Calculated properties

F impurity in the Σ5 (001) twist GB of bcc Mo, ground-state solute position, one solute per 0.99 nm² of boundary
functional: DFT-r2SCAN
nearest Mo neighbor distance of the F solute: 2.28 Å
net Bader charge of the F solute: -0.83 e
F solute Voronoi volume: 12.5 Å^3